Crystal; Symmetry; Case; Functional; C offset from the closest perfect-lattice Pd site [Å]
Pd2Al3; P-3m1; C at a vacancy of Pd near Pd on Al's site, replacing one 2d Al atom; r2SCAN; 1.00